First-principles data

We ran HISS on C6H4ClNO2 [P-1] and found that its theoretical bandgap is 5.0 eV.
When Cs2NaSbClF5 [I4mm] (lattice fixed to that of Cs2NaFeClF5) is calculated with HSE06, the nearest-neighbor distance averaged over all atoms is 2.404 angstrom and the Sb-site bond length averaged over the 5 nearest neighbours is 2.188 angstrom.
When Mn2Ni4SiGe [P4/mmm] is calculated with r2SCAN (remark: doubtful), the formation energy is -0.4 eV per atom.
When HfTi3O8 [Immm] (+1.6% [100] uniaxial strain) is calculated with BLYP, the directionally averaged hole effective mass (harmonic mean) is 2.177 m0.
We ran HSE06 on Cu2InAlSSe3 [P1] and found that its theoretical smallest valence-to-conduction band gap at the same k-point is 1.688 eV and its median photon energy of the optical transitions is 6.230 eV.
We ran PBEsol on Nb2CoIrPt8 [P-4m2] (remark: doubtful) and found that its formation energy is 0.0 eV per atom.
When LuNiZn4 [F-43m] is calculated with PET-OMat-S (machine-learned potential), the bulk modulus B is 94 GPa.
When RhCu5 [P4/mmm] is calculated with TM (remark: doubtful: it includes the strain energy of another functional's geometry), the formation energy is 0.0 eV per atom.
We ran HSE06 on lead zinc tungstate (Pb2ZnWO6) [I4/m] (pressurized to 3 GPa) and found that its theoretical bandgap is 3.4 eV.
We ran r2SCAN on In4N2PAs [Amm2] and found that its volume per atom is 21 Å³/atom.
When ZrPtSe3Te [Cm] (pressurized to 0.5 GPa) is calculated with r²SCAN+D3(BJ), the density of states within about 0.2 eV of the Fermi energy is 0.202 states/eV per atom.
We ran HSE06 on NaGaAsH [P63mc] and found that its theoretical smallest valence-to-conduction band gap at the same k-point is 2.238 eV and its median photon energy of the optical transitions is 5.019 eV.
When Au3Mg4 [I4/mmm] is calculated with PET-OMat-S (machine-learned potential), the volume per atom is 19 Å³/atom.
When Ti2SiCrC4 [P3m1] is calculated with PBEsol, the density of states within about 0.4 eV of the Fermi energy is 0.332 states/eV per atom, the spin polarization near the Fermi level is 41.76 % and the largest local magnetic moment (spin contribution) is 1.781 μ_B.
When Rh3Zn2Sb [P-3m1] (-1.6% [11-20] uniaxial strain) is calculated with PBEsol (remark: doubtful: the k-mesh, or the interpolation on it, may be too coarse), the σ_uniaxial (tensile > 0) is 0.573 GPa.
We ran HISS on Y3PdNiCuSi3 [P-6] (ε_biax = +1.2% in the (0001) plane) and found that its volume per atom is 18 Å³/atom.